DFT results

crystal & symmetry & system & theory & remark & substitution energy [eV] \\
\hline
ScNi5Al4 & P4/mmm & substitutional Ag impurity at the Ni site (14-fold site), 1 out of 20 & rev-vdW-DF2 & doubtful: it includes the strain energy of another functional's geometry & 1.56 \\
GeGa4Se7 & Pc & substitutional As impurity at the Se site (site 2 of 7), 1 out of 28 & r²SCAN & - & 1.67 \\
Y3Pd2Ga & P4/mmm & substitutional La impurity at the Y site (8-fold site), 1 out of 12 & r²SCAN & - & 0.35 \\
Ti3B4 & C2/m & substitutional S impurity at the B site (9-fold site), 1 out of 20 & GGA-PBEsol & - & 0.06 \\
Ca2Zn2In & P4/mbm & substitutional Mg impurity at the In site, 1 out of 6 & LDA & doubtful: it includes the strain energy of another functional's geometry & 0.59 \\
Ca3Ag2Ge4 & C2/m & substitutional Sb impurity at the Ge site (3-fold site), 1 out of 12 & optB88-vdW & doubtful: it includes the strain energy of another functional's geometry & -0.22 \\
YPt2Ge & Pnma & substitutional Si impurity at the Ge site, 1 out of 8 & GGA-PBEsol & - & -0.63 \\
SC16 GaAs & Pa-3 & Sn substituting for Ga, 1 in 32 & GAM & doubtful: it includes the strain energy of another functional's geometry & 0.50 \\